Simulation summary

## the Al vacancy on Li-terminated L12 Al3Li(100), top atoms shifted to the lowest form found in the cut's own cell
RPBE results
remark: the same calculation in r2SCAN missed its lab check on pure metals' adatoms; this form of the face wouldn't be stable in equilibrium
migration barrier: 0.58 eV

## clean (0001) surface of ruthenium, band of the skeletal bend at Ru bonded to C and 9 Ru (mixed with the skeletal bend at CH2 bonded to C and three Ru; antisymmetric Ru-C stretch of CH2 bonded to C and three Ru; one mode per cell) at the reacting site before the step Et* + H* → C2H6 (earlier: C2H6 dissociates at a bond to H), 1.0 nm² supercell
PBEsol results
remark: such values missed their lab check in r2SCAN+rVV10
ω$_{harm}$: 339 1/cm

## gaseous tetrakis(diethylamido)zirconium (Zr(NEt2)4), N atom (bonded to 2 C and Zr; one of 4 alike), in the isolated-molecule limit
RPBE ΔSCF on r²SCAN+rVV10 geometries results
remark: its lab check passed, but lacked some of these elements
N 1s photoelectron peak position on a vacuum-referenced binding-energy scale calibrated with one experimental line: 402.42 eV
N 1s BE shift from N with 3 bonded H neighbors in NH$_{3}$ vapor: -3.10 eV

## InGaZnO4 (P2/m), interstitial F, Ga and Zn ordered in rows, charge +2, spin 3/2, about Cs symmetry, nucleus: In with 6 O at 2.14 to 2.25 Å, 6.61 Å from the atom with the most spin, mean of 2 alike
DD-PBE0 on HSE06 geometries results
remark: the isotropic part lacks core polarization
Fermi contact hyperfine parameter a of ¹¹⁵In: -4.09 MHz
¹¹⁵In dipolar hyperfine coupling T (A∥ = A$_{iso}$ + 2T): 0.06 MHz

## the gas-phase dissociation InClBr⁻ → InBr + Cl⁻
ωB97M-V//ωB97X-D3(BJ) results
remark: not checked against measurements
dissociation energy D_0: 1.65 eV

## gas-phase ion-pair formation e⁻ + WF5(SMe) → WF4(SMe)⁺ + F⁻ + e⁻
PBE0-D3(BJ)//ωB97X-D3(BJ) results
remark: not checked against measurements
thermochemical onset at 0 K: 9.27 eV

## dissociation of adsorbed CH$_{3}$C(N)N into adsorbed CH$_{3}$CN and N on Co(0001)
r²SCAN+rVV10//rev-vdW-DF2 results
remark: not checked against measurements
ΔE$_{rxn}$ (species adsorbed separately): -0.01 eV

## uncharged 180° domain wall in an SnS-type monolayer of SnS, started on a row with an upper metal, two walls per 10 cells
r²SCAN+rVV10 results
remark: not checked against measurements; the wall may be at a saddle, and functionals differ widely
domain-wall energy per unit length (negative when stripes are favoured): 58.39 meV/Å
wall width (from the steepest gradient between rows): 6.0 Å
maximum polar displacement within a domain as a fraction of the single-domain value: 1

## Al–Ta pair (neutral atoms, isolated), lowest electronic state found, unrestricted calculation
scalar-relativistic r²SCAN results
expectation value of the total spin-squared operator S² at r = 1.2 Å: 2.10
expectation value of the total spin-squared operator S² at r = 1.3 Å: 2.02
expectation value of the total spin-squared operator S² at r = 1.4 Å: 2.02
expectation value of the total spin-squared operator S² at r = 1.5 Å: 2.02
expectation value of the total spin-squared operator S² at r = 1.6 Å: 2.02
expectation value of the total spin-squared operator S² at r = 1.8 Å: 2.04

## diamond cubic Si, interstitial Al atom (Al$_{\mathrm{i}}$), charge +2, spin 1/2, about Td symmetry, nucleus: Si with 4 Si at 2.35 to 2.36 Å, 9.73 Å from the atom with the most spin, mean of 12 alike
HSE06 results
Voronoi atomic spin population ρ: 0.004 electrons
PAW-sphere p spin population of the atom: 0.001 electrons

## initially clean AlN(10$\bar{1}$0) with 9.7 adsorbed HCl molecules per nm², surface unit cell of 0.93 nm²
r²SCAN+rVV10 results
remark: a rebuilt layer, which a real surface needn't reach
shift of the vacuum level from the unmodified surface, relative to the potential deep in the slab: 2.65 eV

## amorphous Al2O3 with 7.2 OH per nm², reaction CH3S* + H* → MeSH at a full inhibitor layer of methanethiol (bound by MeSH + OH* → CH3S* + H2O; 4.5 per nm²), 1.11 nm² cell
r²SCAN+rVV10 results
remark: an unconfirmed saddle; one patch of a glass that a learned potential made; the slab has a lower form
Bader charge of the reacting Al atom at the transition state: 2.56 e
Bader charge of the reacting O atom at the transition state: -1.63 e
Bader charge of the reacting H atom at the transition state: 0.27 e
Bader charge of the reacting S atom at the transition state: -0.39 e

## gas-phase reaction AlMeCl2 + NH3 → AlCl2(NH2) + CH4
transition-state theory on PBE0-D3(BJ) results
remark: not checked against measurements; the barrier from the reactants' complex may be much higher
log10 of the effective first-order rate constant in s⁻¹ for 100 Pa of coreactant at 200 °C: 1.9
log10 of the effective first-order rate constant in s⁻¹ for 100 Pa of coreactant at 300 °C: 2.0
log10 of the effective first-order rate constant in s⁻¹ for 100 Pa of coreactant at 400 °C: 2.1

## Ru in place of one Si atom in the top plane of the Si-terminated IrSi(011) surface, axes b < a < c
r²SCAN+rVV10 on rescaled rev-vdW-DF2 geometries results
remark: the same calculation in rev-vdW-DF2 missed its lab check on pure metals; reference state: a whole plane shifted sideways, so it may depend on the slab's size
seg. energy (ref. like site at depth 4.5 Å, negative favors this site): -0.29 eV

## EtOH adsorbed on diamond(100)-(2×1), with one H on each dimer atom, undissociated, 0.99 molecules/nm²
ωB97M-V//r²SCAN+rVV10 results
remark: not checked against measurements
adsorption energy, negative when adsorption is favourable: -0.32 eV

## a-HfO$_{2}$ slab with 6.7 surface OH per nm², CF3COOH adsorbed, 1.19 nm² surface unit cell
transition-state theory on ωB97M-V//r²SCAN+rVV10 results
remark: not checked against measurements; one patch of a glass that a learned potential made
Arrhenius E$_{a}$ for molecular desorption at 250 °C: 1.11 eV
base-10 logarithm of the rate constant for desorption of the intact molecule in s⁻¹ at 150 °C: 4.9
base-10 logarithm of the rate constant for desorption of the intact molecule in s⁻¹ at 250 °C: 7.5
base-10 logarithm of the rate constant for desorption of the intact molecule in s⁻¹ at 350 °C: 9.2
base-10 logarithm of the rate constant for desorption of the intact molecule in s⁻¹ at 450 °C: 10.4

## Ge-I, substitutional C impurity (CGe), at the measured lattice, charge 0, Td symmetry, local vibrational mode: the only one, 3-fold degenerate
r2SCAN results
fraction of the mode's kinetic energy localized on the defect's C atom: 0.94

## gas-phase ion-pair formation e⁻ + ZrMeCl → ZrMe⁺ + Cl⁻ + e⁻
ωB97M-V//ωB97X-D3(BJ) results
remark: not checked against measurements; a ground state's spin is unsure
thermochemical onset at 0 K: 7.77 eV

## reaction Ti(CH3CH(CH3)O)4* → Ti(CH3CH(CH3)O)3(CH3C(CH3)O)* + H* on N/Ti-terminated TiN(100)
rev-vdW-DF2 results
remark: this method puts whole depositions too far uphill
ΔE$_{rxn}$ (species adsorbed separately): 1.35 eV

## asymmetric Σ17 (1 $\bar{5}$ 5)/($\bar{7}$ $\bar{1}$ 1) boundary between fluorite CoSi$_{2}$ grains misoriented by 61.9° with carbon in interstitial boundary sites, stability rank 14 (of 107 sites, from the most stable down) by ML interatomic potential, 0.99 solute atoms per nm² of area
LAK + Landauer transport results
remark: the same calculation in r2SCAN missed its lab check on pure metals' clean boundaries; may not be converged
increase in resistance-area product over the clean boundary: -0.2 fΩ m²
resistance-area product: 2.89 fΩ m²
mean electron reflectivity seen from the (1 $\bar{5}$ 5) grain: 69.7 %
mean electron reflectivity seen from the ($\bar{7}$ $\bar{1}$ 1) grain: 69.3 %
Landauer conductance per unit area: 0.2409 ×10¹⁵ S/m²

## Br–Ru pair (neutral atoms, isolated), lowest state found, referenced to the free atoms
scalar-relativistic ωB97M-V results
remark: not checked against measurements
E$_{int}$ at R = 0.3 Å: 9521.4 eV
E$_{int}$ at R = 0.35 Å: 6361.4 eV
E$_{int}$ at R = 0.4 Å: 4469.7 eV
E$_{int}$ at R = 0.45 Å: 3224.0 eV
E$_{int}$ at R = 0.5 Å: 2294.8 eV
E$_{int}$ at R = 0.6 Å: 1240.3 eV

## H$_{3}$PO$_{4}$-aided breaking of the Si-Si bond by H2O under aqueous conditions in silicon modeled as the cluster Si(SiH$_{3}$)(OH)$_{2}$-SiH$_{3}$, 3 more waters included explicitly, 1 mol dm⁻³ etchant, proceeds directly with no adduct
B3LYP-D4/C-PCM results
remark: this method missed its lab check
rise in G at 25 °C evaluated between the same two points as the ωB97M-V barrier: 100.5 kJ mol⁻¹

## LuAu2 (I4/mmm), r2SCAN structure
r²SCAN + Boltzmann transport with a constant relaxation time results
remark: this method missed its lab check on Hall coefficients for a constant mean free path
low-field Hall coefficient R$_{0}$ for H ∥ a at T = 295 K: -3.67 ×10⁻¹⁰ m³/C
initial slope dρ_H/dB of the ordinary Hall resistivity at 295 K for B ∥ c (negative if electron-like): 1.02 ×10⁻¹⁰ m³/C
directional mean of the ordinary Hall coefficient for ω$_{cτ}$ ≪ 1 at 295 K (R$_{H}$ < 0 for electrons): -2.10 ×10⁻¹⁰ m³/C

## F on O's site in amorphous In-Ga oxide (In:Ga = 1:1), mean over 3 sites with 2 In + 1 Ga around the replaced O
HSE06 results
remark: a learned potential made the glass; not checked against measurements; some sites trap no further electrons; some of its traps are shallow in r2SCAN, and may ionise in a larger cell
E$_{c}$ − ε(+1/−1): -0.59 eV

## amorphous In-Ga-Zn-O (In:Ga:Zn = 3:1:2), In atom (neighbours O at 2.03, 2.05, 2.17, 2.19 and 2.43 Å; H at 2.31 Å; nearest metal Zn at 2.91 Å; 2.31 Å from the defect) at interstitial H (charge 0; as H on metal; nearest metals Zn at 1.8 Å, In at 2.3 Å, In at 2.8 Å, Zn at 3.0 Å and Ga at 3.1 Å)
HSE06 on r²SCAN geometries results
remark: a learned potential made the glass; the structure isn't a minimum in HSE06; this form is never the stable one in HSE06
s-orbital spin population in the atom's PAW sphere: -0.005 electrons
atomic p spin population (PAW sphere): -0.001 electrons
n$_{d}$↑ − n$_{d}$↓ in the atom's PAW sphere: 0.006 electrons

## polar orthorhombic (Pca21) HfO2 with Ca on 6.25% of the cation sites and Mo on 6.25% of the cation sites, stress-free, one quasi-random Hf28Ca2Mo2O64 cell, single domain, axis 1 the long one and 3 along the polarization as counted from fluorite
HSE06 results
remark: not checked against measurements
piezoelectric coefficient d$_{33}$: -2.2 pm/V
piezoelectric coefficient d$_{31}$: -11.0 pm/V
piezoelectric coefficient d$_{32}$: -2.0 pm/V
piezoelectric coefficient d$_{15}$: -6.6 pm/V
piezoelectric coefficient d$_{24}$: 6.5 pm/V
d$_{33}$,f of a substrate-clamped film along the c axis: -4.76 pm/V

## Rh (Fm-3m), interstitial F
PBEsol results
remark: not checked against measurements; may not be converged with the cell's size
formation energy relative to the most stable F site: 1.57 eV

## (100) face of bare copper, ordered monolayer of the thiol C12H10S (R-SH → RS* + ½ H2, R = biphenyl-4-yl), molecules packed at 4.51 per nm², 2 to a cell
rev-vdW-DF2 results
remark: this kind of calculation missed its lab check; without the metal adatoms that real thiolates bind
monolayer height, measured from the uncoated surface's highest atom to the molecules' highest atom with H omitted: 9.9 Å

## polar o-Hf$_{0.5}$Zr$_{0.5}$O$_{2}$ with 3.12% of the cations replaced by Ba and 1.56% of the O sites left vacant as compensation, (001) thin film under +2% epitaxial strain, equal biaxial, one Zr$_{16}$Hf$_{15}$BaO$_{63}$ SQS supercell, single-domain, Cartesian 1 along the longest lattice vector of the polar cell, 3 along +P with fluorite as the zero of polarization
LDA results
remark: not checked against measurements
elastic stiffness coefficient c44 (Voigt notation): 84 GPa
elastic stiffness coefficient c55 (Voigt notation): 76 GPa
elastic stiffness coefficient c66 (Voigt notation): 104 GPa

## atomic H adsorbed on Mo(321) precovered with 9.0 C per nm², 1.11 nm² cell
optB88-vdW//rev-vdW-DF2 results
remark: the same calculation in rev-vdW-DF2 missed its lab check on clean surfaces; the surface itself rearranges; the search may have missed a lower arrangement of the layer; may include a further rebuilding of the surface
E$_{f}$ [reference species: H$_{2}$(g)]: -0.56 eV
E$_{ads}$ − E$_{ads}$(clean surface), positive if weaker: 0.19 eV

## low-cristobalite SiO$_{2}$(101) with surface fluorine at an areal density of 4.9 nm⁻², N atom (bonded to 2 C and Si, and to Si of the surface) of intact adsorbed SiMe3(NMe2), θ = 0.61 nm⁻²
r²SCAN ΔSCF on r²SCAN+rVV10 geometries results
remark: not checked against measurements
XPS chemical shift of N 1s with respect to N bonded to 2 C and one Si in gaseous (dimethylamino)trimethylsilane: 2.07 eV
ΔBE_initial(N 1s) vs. N bonded to 2 C and Si in SiMe3(NMe2)(g): 3.03 eV
final-state term of ΔE$_{B}$(N 1s) relative to N bonded to 2 C and Si in gaseous (CH3)3SiN(CH3)2: -0.96 eV

## aqueous SiH(SiH$_{3}$)$_{2}$-GeH$_{3}$ + HF$_{2}$⁻ reaction (Si–Ge cleavage, SiGe cluster model), 3 added explicit waters, c(etchant) = 1 mol/L, along the associative path
r²SCAN-D4/SMD//B3LYP-D4 results
remark: this method missed its lab check
relative Gibbs energy of the pre-reactive complex (25 °C, separated reactants as zero): 30.2 kJ mol⁻¹
free energy of the Si–F bond-forming transition state TS1 relative to the isolated reactants at 25 °C: 62.5 kJ mol⁻¹
Gibbs free energy of the intermediate (adduct) relative to the separated reactants at 25 °C: 59.0 kJ mol⁻¹
ΔG(separated reactants → TS2) for Si–Ge bond cleavage with 2 transfers of H at 25 °C: 104.4 kJ mol⁻¹
G$_{rel}$ of the product complex (25 °C, reference: infinitely separated reactants): -19.2 kJ mol⁻¹